{"compound": "delafossite LuAgO₂", "system": "conduction electrons", "method": "r2SCAN + SOC", "Seebeck coefficient at 300 K and a carrier concentration of 1e+18 cm⁻³ [μV/K]": -425, "Seebeck coefficient at 300 K and a carrier concentration of 1e+19 cm⁻³ [μV/K]": -233, "Seebeck coefficient at 300 K and a carrier concentration of 1e+20 cm⁻³ [μV/K]": -81, "Seebeck coefficient at 300 K and a carrier concentration of 1e+21 cm⁻³ [μV/K]": -20}
{"compound": "Mg2TiTa2N6", "space_group": "C2/m", "system": "electrons", "method": "r2SCAN + SOC", "remark": "The undoped crystal's own electrons and holes change the coefficient by 10 μV/K or more up to 10¹⁸ per cm³ at 900 K, and the second set's often at heavier doping and lower temperature too. Those values hang on the gap, and on giving electrons and holes the same relaxation time. r2SCAN usually makes a gap too narrow. HSE06 gives these bands a gap of 1.65 eV", "Seebeck coefficient at 300 K and a carrier concentration of 1e+18 cm⁻³ [μV/K]": -452, "Seebeck coefficient at 300 K and a carrier concentration of 1e+19 cm⁻³ [μV/K]": -261, "Seebeck coefficient at 300 K and a carrier concentration of 1e+20 cm⁻³ [μV/K]": -126, "Seebeck coefficient at 300 K and a carrier concentration of 1e+21 cm⁻³ [μV/K]": -50}
{"compound": "BaSbF₅", "space_group": "Pbcm", "system": "hole-type charge carriers", "method": "r2SCAN + SOC", "Seebeck coefficient at 300 K and a carrier concentration of 1e+18 cm⁻³ [μV/K]": 617, "Seebeck coefficient at 300 K and a carrier concentration of 1e+19 cm⁻³ [μV/K]": 419, "Seebeck coefficient at 300 K and a carrier concentration of 1e+20 cm⁻³ [μV/K]": 226, "Seebeck coefficient at 300 K and a carrier concentration of 1e+21 cm⁻³ [μV/K]": 65}
{"compound": "indium telluride In₇Te₁₀", "space_group": "R32", "system": "hole-type charge carriers", "method": "r2SCAN + SOC", "remark": "The undoped crystal's own electrons and holes change the coefficient by 10 μV/K or more up to 10¹⁸ per cm³ at 900 K, and the second set's often at heavier doping and lower temperature too. Those values hang on the gap, and on giving electrons and holes the same relaxation time. r2SCAN usually makes a gap too narrow. In the DFT code and without spin-orbit coupling, HSE06 gives these bands a gap of 1.72 eV", "Seebeck coefficient at 300 K and a carrier concentration of 1e+18 cm⁻³ [μV/K]": 598, "Seebeck coefficient at 300 K and a carrier concentration of 1e+19 cm⁻³ [μV/K]": 400, "Seebeck coefficient at 300 K and a carrier concentration of 1e+20 cm⁻³ [μV/K]": 209, "Seebeck coefficient at 300 K and a carrier concentration of 1e+21 cm⁻³ [μV/K]": 11}
{"compound": "KV3O8", "space_group": "P21/m", "system": "electrons", "method": "HSE06 + SOC", "Seebeck coefficient at 300 K and a carrier concentration of 1e+18 cm⁻³ [μV/K]": -648, "Seebeck coefficient at 300 K and a carrier concentration of 1e+19 cm⁻³ [μV/K]": -450, "Seebeck coefficient at 300 K and a carrier concentration of 1e+20 cm⁻³ [μV/K]": -252, "Seebeck coefficient at 300 K and a carrier concentration of 1e+21 cm⁻³ [μV/K]": -71}
{"compound": "Sr₂Al₂GeO₇", "space_group": "P2₁", "system": "conduction electrons", "method": "r2SCAN + SOC", "Seebeck coefficient at 300 K and a carrier concentration of 1e+18 cm⁻³ [μV/K]": -390, "Seebeck coefficient at 300 K and a carrier concentration of 1e+19 cm⁻³ [μV/K]": -200, "Seebeck coefficient at 300 K and a carrier concentration of 1e+20 cm⁻³ [μV/K]": -62}
{"compound": "PbC₄NH₅S₂", "space_group": "P1̄", "system": "conduction electrons", "method": "r2SCAN + SOC", "Seebeck coefficient at 300 K and a carrier concentration of 1e+18 cm⁻³ [μV/K]": -638, "Seebeck coefficient at 300 K and a carrier concentration of 1e+19 cm⁻³ [μV/K]": -440, "Seebeck coefficient at 300 K and a carrier concentration of 1e+20 cm⁻³ [μV/K]": -249, "Seebeck coefficient at 300 K and a carrier concentration of 1e+21 cm⁻³ [μV/K]": -90}
{"compound": "Ag₂SiP₂", "space_group": "I4̄2d", "system": "conduction electrons", "method": "r2SCAN + SOC", "remark": "The undoped crystal's own electrons and holes change the coefficient by 10 μV/K or more up to 10¹⁸ per cm³ at 600 K and up to 10¹⁹ at 900 K, and the second set's often at heavier doping and lower temperature too. Those values hang on the gap, and on giving electrons and holes the same relaxation time. r2SCAN usually makes a gap too narrow. HSE06 gives these bands a gap of 0.62 eV", "Seebeck coefficient at 300 K and a carrier concentration of 1e+18 cm⁻³ [μV/K]": -353, "Seebeck coefficient at 300 K and a carrier concentration of 1e+19 cm⁻³ [μV/K]": -164, "Seebeck coefficient at 300 K and a carrier concentration of 1e+20 cm⁻³ [μV/K]": -38}
{"compound": "Ga₂TeSe₂", "space_group": "I4₁md", "system": "conduction electrons", "method": "HSE06 + SOC", "Seebeck coefficient at 300 K and a carrier concentration of 1e+18 cm⁻³ [μV/K]": -491, "Seebeck coefficient at 300 K and a carrier concentration of 1e+19 cm⁻³ [μV/K]": -296, "Seebeck coefficient at 300 K and a carrier concentration of 1e+20 cm⁻³ [μV/K]": -129, "Seebeck coefficient at 300 K and a carrier concentration of 1e+21 cm⁻³ [μV/K]": -42}
{"compound": "niobium nickel telluride NbNiTe₅", "space_group": "Cmcm", "system": "conduction electrons", "method": "HSE06 + SOC", "Seebeck coefficient at 300 K and a carrier concentration of 1e+18 cm⁻³ [μV/K]": 1, "Seebeck coefficient at 300 K and a carrier concentration of 1e+19 cm⁻³ [μV/K]": 1, "Seebeck coefficient at 300 K and a carrier concentration of 1e+20 cm⁻³ [μV/K]": 1, "Seebeck coefficient at 300 K and a carrier concentration of 1e+21 cm⁻³ [μV/K]": 3}
{"compound": "Al₂Si₂O₇", "space_group": "C2/c", "system": "hole-type charge carriers", "method": "HSE06 + SOC", "Seebeck coefficient at 300 K and a carrier concentration of 1e+18 cm⁻³ [μV/K]": 693, "Seebeck coefficient at 300 K and a carrier concentration of 1e+19 cm⁻³ [μV/K]": 495, "Seebeck coefficient at 300 K and a carrier concentration of 1e+20 cm⁻³ [μV/K]": 300, "Seebeck coefficient at 300 K and a carrier concentration of 1e+21 cm⁻³ [μV/K]": 129}
{"compound": "yttrium scandium nitride YScN₂", "space_group": "P4/mmm", "system": "hole-type charge carriers", "method": "r2SCAN + SOC", "remark": "The undoped crystal's own electrons and holes change the coefficient by 10 μV/K or more up to 10¹⁹ per cm³ at 600 K and up to 10¹⁹ at 900 K, and the second set's often at heavier doping and lower temperature too. Those values, of which some even have their sign reversed, hang on the gap, and on giving electrons and holes the same relaxation time. r2SCAN usually makes a gap too narrow. HSE06 gives these bands a gap of 0.97 eV", "Seebeck coefficient at 300 K and a carrier concentration of 1e+18 cm⁻³ [μV/K]": 486, "Seebeck coefficient at 300 K and a carrier concentration of 1e+19 cm⁻³ [μV/K]": 294, "Seebeck coefficient at 300 K and a carrier concentration of 1e+20 cm⁻³ [μV/K]": 136, "Seebeck coefficient at 300 K and a carrier concentration of 1e+21 cm⁻³ [μV/K]": 44}
{"compound": "Ag₂Ga₂Te₃Se", "space_group": "C2", "system": "conduction electrons", "method": "r2SCAN + SOC", "remark": "The undoped crystal's own electrons and holes change the coefficient by 10 μV/K or more up to 10¹⁸ per cm³ at 900 K, and the second set's often at heavier doping and lower temperature too. Those values hang on the gap, and on giving electrons and holes the same relaxation time. r2SCAN usually makes a gap too narrow. HSE06 gives these bands a gap of 1.11 eV", "Seebeck coefficient at 300 K and a carrier concentration of 1e+18 cm⁻³ [μV/K]": -188, "Seebeck coefficient at 300 K and a carrier concentration of 1e+19 cm⁻³ [μV/K]": -62}
{"compound": "In2Se3", "space_group": "Imm2", "system": "electrons", "method": "r2SCAN + SOC", "remark": "The undoped crystal's own electrons and holes change the coefficient by 10 μV/K or more up to 10¹⁸ per cm³ at 900 K, and the second set's often at heavier doping and lower temperature too. Those values hang on the gap, and on giving electrons and holes the same relaxation time. r2SCAN usually makes a gap too narrow. HSE06 gives these bands a gap of 1.14 eV", "Seebeck coefficient at 300 K and a carrier concentration of 1e+18 cm⁻³ [μV/K]": -244, "Seebeck coefficient at 300 K and a carrier concentration of 1e+19 cm⁻³ [μV/K]": -89, "Seebeck coefficient at 300 K and a carrier concentration of 1e+20 cm⁻³ [μV/K]": -25}
{"compound": "palladium vanadium sulfide Pd₃V₂S₈", "space_group": "P3̄m1", "system": "conduction electrons", "method": "r2SCAN + SOC", "remark": "The undoped crystal's own electrons and holes change the coefficient by 10 μV/K or more up to 10¹⁸ per cm³ at 900 K, and the second set's often at heavier doping and lower temperature too. Those values hang on the gap, and on giving electrons and holes the same relaxation time. r2SCAN usually makes a gap too narrow. HSE06 gives these bands a gap of 1.71 eV", "Seebeck coefficient at 300 K and a carrier concentration of 1e+18 cm⁻³ [μV/K]": -556, "Seebeck coefficient at 300 K and a carrier concentration of 1e+19 cm⁻³ [μV/K]": -360, "Seebeck coefficient at 300 K and a carrier concentration of 1e+20 cm⁻³ [μV/K]": -176, "Seebeck coefficient at 300 K and a carrier concentration of 1e+21 cm⁻³ [μV/K]": -44}
{"compound": "Cd(OH)Cl", "space_group": "P63mc", "system": "holes", "method": "HSE06 + SOC", "Seebeck coefficient at 300 K and a carrier concentration of 1e+18 cm⁻³ [μV/K]": 781, "Seebeck coefficient at 300 K and a carrier concentration of 1e+19 cm⁻³ [μV/K]": 583, "Seebeck coefficient at 300 K and a carrier concentration of 1e+20 cm⁻³ [μV/K]": 385, "Seebeck coefficient at 300 K and a carrier concentration of 1e+21 cm⁻³ [μV/K]": 190}
{"compound": "Y3BiO3", "space_group": "C2/m", "system": "electrons", "method": "r2SCAN + SOC", "remark": "The undoped crystal's own electrons and holes change the coefficient by 10 μV/K or more up to 10¹⁹ per cm³ at 600 K and up to 10²⁰ at 900 K, and the second set's often at heavier doping and lower temperature too. Those values, of which some even have their sign reversed, hang on the gap, and on giving electrons and holes the same relaxation time. r2SCAN usually makes a gap too narrow. HSE06 gives these bands a gap of 0.70 eV", "Seebeck coefficient at 300 K and a carrier concentration of 1e+18 cm⁻³ [μV/K]": -664, "Seebeck coefficient at 300 K and a carrier concentration of 1e+19 cm⁻³ [μV/K]": -468, "Seebeck coefficient at 300 K and a carrier concentration of 1e+20 cm⁻³ [μV/K]": -273, "Seebeck coefficient at 300 K and a carrier concentration of 1e+21 cm⁻³ [μV/K]": -97}
{"compound": "yttrium bismuth oxide YBiO₄", "space_group": "P2/c", "system": "hole-type charge carriers", "method": "HSE06 + SOC", "Seebeck coefficient at 300 K and a carrier concentration of 1e+18 cm⁻³ [μV/K]": 666, "Seebeck coefficient at 300 K and a carrier concentration of 1e+19 cm⁻³ [μV/K]": 468, "Seebeck coefficient at 300 K and a carrier concentration of 1e+20 cm⁻³ [μV/K]": 274, "Seebeck coefficient at 300 K and a carrier concentration of 1e+21 cm⁻³ [μV/K]": 101}
{"compound": "PbZrO₃ (lead(II) zirconate)", "space_group": "P4mm", "system": "conduction electrons", "method": "r2SCAN + SOC", "Seebeck coefficient at 300 K and a carrier concentration of 1e+18 cm⁻³ [μV/K]": -373, "Seebeck coefficient at 300 K and a carrier concentration of 1e+19 cm⁻³ [μV/K]": -184, "Seebeck coefficient at 300 K and a carrier concentration of 1e+20 cm⁻³ [μV/K]": -53}
{"compound": "Li2Ti3O7", "space_group": "P21/m", "system": "holes", "method": "r2SCAN + SOC", "remark": "The holes are so heavy that they may hop rather than move in bands, which the calculation assumes", "Seebeck coefficient at 300 K and a carrier concentration of 1e+18 cm⁻³ [μV/K]": 769, "Seebeck coefficient at 300 K and a carrier concentration of 1e+19 cm⁻³ [μV/K]": 570, "Seebeck coefficient at 300 K and a carrier concentration of 1e+20 cm⁻³ [μV/K]": 373, "Seebeck coefficient at 300 K and a carrier concentration of 1e+21 cm⁻³ [μV/K]": 182}
{"compound": "RuAsP", "space_group": "Pmn21", "system": "electrons", "method": "r2SCAN + SOC", "remark": "The undoped crystal's own electrons and holes change the coefficient by 10 μV/K or more up to 10¹⁹ per cm³ at 600 K and up to 10²⁰ at 900 K, and the second set's often at heavier doping and lower temperature too. Those values hang on the gap, and on giving electrons and holes the same relaxation time. r2SCAN usually makes a gap too narrow. HSE06 gives these bands a gap of 0.95 eV", "Seebeck coefficient at 300 K and a carrier concentration of 1e+18 cm⁻³ [μV/K]": -518, "Seebeck coefficient at 300 K and a carrier concentration of 1e+19 cm⁻³ [μV/K]": -324, "Seebeck coefficient at 300 K and a carrier concentration of 1e+20 cm⁻³ [μV/K]": -150, "Seebeck coefficient at 300 K and a carrier concentration of 1e+21 cm⁻³ [μV/K]": -41}
{"compound": "IrGa3", "space_group": "P42/mnm", "system": "holes", "method": "HSE06 + SOC", "Seebeck coefficient at 300 K and a carrier concentration of 1e+18 cm⁻³ [μV/K]": 43, "Seebeck coefficient at 300 K and a carrier concentration of 1e+19 cm⁻³ [μV/K]": 72, "Seebeck coefficient at 300 K and a carrier concentration of 1e+20 cm⁻³ [μV/K]": 152, "Seebeck coefficient at 300 K and a carrier concentration of 1e+21 cm⁻³ [μV/K]": 72}
{"compound": "BaIn2O4", "space_group": "P21/c", "system": "electrons", "method": "r2SCAN + SOC", "Seebeck coefficient at 300 K and a carrier concentration of 1e+18 cm⁻³ [μV/K]": -334, "Seebeck coefficient at 300 K and a carrier concentration of 1e+19 cm⁻³ [μV/K]": -152, "Seebeck coefficient at 300 K and a carrier concentration of 1e+20 cm⁻³ [μV/K]": -42}
{"compound": "ordered Ba₀.₅Ca₀.₅O", "space_group": "Pnma", "system": "conduction electrons", "method": "r2SCAN + SOC", "Seebeck coefficient at 300 K and a carrier concentration of 1e+18 cm⁻³ [μV/K]": -461, "Seebeck coefficient at 300 K and a carrier concentration of 1e+19 cm⁻³ [μV/K]": -268, "Seebeck coefficient at 300 K and a carrier concentration of 1e+20 cm⁻³ [μV/K]": -104, "Seebeck coefficient at 300 K and a carrier concentration of 1e+21 cm⁻³ [μV/K]": -31}